[r²SCAN with HSE06 band edges] BaMgO2 [Cmcm], Ba monovacancy (V(Ba)) (remark: further charges may be stable): trap level Et − Ev (2-/-) = 1.22 eV, trap depth Ec − Et (2-/-) = 3.47 eV
[HSE06] chalcopyrite BeSiP2, interstitial H atom (H(i)): trap level Et − Ev (-/+) = 1.33 eV, trap depth Ec − Et (-/+) = 0.54 eV
[r²SCAN+rVV10 with HSE06 band edges] InAlSb2 [I-42d], Sb interstitial (Sb(i)) (remark: further charges may be stable): full width at half maximum of the emission band at 300 K for hole capture at charge -1 = 0.19 eV
[HSE06] bixbyite Y2O3, N–N complex (N(O)–N(O)) (remark: N_O–N_O(+4) may not be converged; the host may rearrange around N_O–N_O(+4)): pair binding energy for Fermi level at the host's own trapped hole's level (positive means attraction) = -1.67 eV
[DD-RSH-CAM] CaAl2Te4 [P4/nbm], antisite Al on the Te sublattice (Al(Te)) (remark: further charges may be stable): trap level Et − Ev (+/3+) = 0.45 eV, trap depth Ec − Et (+/3+) = 1.75 eV, trap level Et − Ev (0/+) = 1.46 eV, trap depth Ec − Et (0/+) = 0.74 eV, trap level Et − Ev (-/0) = 1.74 eV, trap depth Ec − Et (-/0) = 0.46 eV
[HSE06] Cs2CdSn3Se8 [P212121], Sn monovacancy (V(Sn)), site 4a at 0.24 0.44 0.32 (remark: further charges may be stable): trap level Et − Ev (0/2+) = 1.10 eV, trap depth Ec − Et (0/2+) = 0.92 eV, trap level Et − Ev (2-/0) = 1.69 eV, trap depth Ec − Et (2-/0) = 0.32 eV
[r²SCAN with HSE06 band edges] TiFeRhAl [F-43m], Ge on Al's site, in the growth that favours it most: formation energy with the Fermi level at midgap = 1.21 eV
[HSE06] TlGeF3 [P21/m]: computed 1L band gap = 5.49 eV
[r²SCAN with HSE06 band edges] BaCuSi2P3 [P21/m], Ge dopant on a P site (Ge(P)), site 4f at 0.38 0.55 0.25, in the growth that favours it most (remark: further charges may be stable): defect formation energy ΔHD,q (q = 0, EF = EV) = 1.25 eV, defect formation energy ΔHD,q (q = -1, EF = EV) = 1.75 eV
[r2SCAN] FeNiP(11-21) surface [P-62m], terminated by 2 P, with 2 Fe beneath: WF = 4.78 eV
[r²SCAN with HSE06 band edges] Sr4RhTaO8 [Cmmm], Rh monovacancy (V(Rh)), in the growth that favours it most (remark: further charges may be stable): defect formation energy ΔHD,q (q = -2, EF = EV) = 4.52 eV, defect formation energy ΔHD,q (q = -3, EF = EV) = 5.59 eV
[r²SCAN+rVV10 with HSE06 band edges] CsKZrS3 [C2/c], Ba dopant on a K site (Ba(K)) (remark: further charges may be stable): full width at half maximum of the emission band at 300 K for hole capture at charge 0 = 0.41 eV
[r2SCAN] Ti2C [R-3m], (10-14) surface, ending in Ti2C over Ti2C: surface energy = 2.04 J/m2
[r2SCAN] Zr0.75Sc0.25B12 [Fm-3m], random substitutional alloy: V/N = 7.8 Å3/atom
[r2SCAN] FeCo6Al5 [Cmmm], Al–Fe antisite pair, charge: 0: swap energy ΔE_swap for two nearby atoms = -0.03 eV
[r²SCAN+rVV10 with HSE06 band edges] SI2O6 [C2/c], interstitial H atom (H(i)), in equilibrium with the phases into which the crystal would decompose: defect formation energy ΔHD,q (q = +1, EF = EV) = -0.44 eV, defect formation energy ΔHD,q (q = 0, EF = EV) = 1.75 eV, defect formation energy ΔHD,q (q = -1, EF = EV) = 3.41 eV